DFT results

La2MnPt3As4 (lanthanum manganese platinum arsenide) [P-4m2, #115], neutral Pt_As (site 3 of 3), 30-atom cell, from the pure elements by hybrid DFT (HSE06) (remark: not the ground state; doubtful: it includes the strain energy of another functional's geometry) → formation energy 1.12 eV